DFT results

formula, symmetry, system, theory, result
tetragonal TiNb4Ru5, "P4/mmm, tetragonal", +1.8% shear strain between [001] and [100], WC, electronic DOS in a window of about ±0.2 eV centered on the Fermi energy 1.031 states/eV per atom
hexagonal CuSn, "P6/mmm, hexagonal", +2.4% biaxial strain in the (0001) plane, DFT (PBEsol), electronic DOS in a window of about ±0.2 eV centered on the Fermi energy 0.388 states/eV per atom; total energy per atom referenced to zero strain 5.143 meV/atom; average of the two in-plane principal stresses (tension taken as positive) 1.671 GPa
hexagonal CaZn5, "P6/mmm, hexagonal", -, DFT-LDA, electronic DOS in a window of about ±0.2 eV centered on the Fermi energy 0.319 states/eV per atom
orthorhombic ordered Ta0.6Nb0.4N, "Amm2, orthorhombic", "+1% biaxial strain in the (001) plane, other dimensions held", optB88-vdW, electronic DOS in a window of about ±0.2 eV centered on the Fermi energy 0.058 states/eV per atom
tetragonal CrMoN2, "P4/mmm, tetragonal", on the lattice of CrNbN2, DFT (PBEsol), electronic DOS in a window of about ±0.2 eV centered on the Fermi energy 0.774 states/eV per atom; average vF 3.618 10⁵ m/s; degree of spin polarisation around EF 6.06 %; largest local magnetic moment (spin contribution) 2.412 μ_B
orthorhombic NbZr3N4, "Cmmm, orthorhombic", -, DFT (PBE), electronic DOS in a window of about ±0.2 eV centered on the Fermi energy 0.395 states/eV per atom
monoclinic RuNiGeSi, "P21/m, monoclinic", on the lattice of CoNiGeSi, DFT (PBEsol), electronic DOS in a window of about ±0.2 eV centered on the Fermi energy 0.420 states/eV per atom
hexagonal TaN, "P63/mmc, hexagonal", -0.5% biaxial strain in the (11-20) plane, DFT-LDA, electronic DOS in a window of about ±0.2 eV centered on the Fermi energy 0.171 states/eV per atom; average vF 4.197 10⁵ m/s